Calculated properties

a mean-field microkinetic model on rev-vdW-DF2 (worse than guessing on published processes) gives ABC-type thermal ALD of Ru on Ru(10-11) (A = Ru(1,3-butadiene)(PhEt), B = O<sub>2</sub>, C = H<sub>2</sub>) (doses: 10 Pa for 2 s then 100 Pa for 10 s then 100 Pa for 10 s, with 5 s purges, PhEt: ethylbenzene) (remark: this model missed its lab check; the precursor already loosens a ligand as it lands; the model has no sink for the precursor's carbon, so any that stays limits growth; saturation is unsure, as dense layers rebuild the surface; self-limited growth) a net Ru loading per cycle at T = 200 °C of 1.4 atoms/nm², a net Ru loading per cycle at T = 300 °C of 1.7 atoms/nm² and a net Ru loading per cycle at T = 400 °C of 2.0 atoms/nm².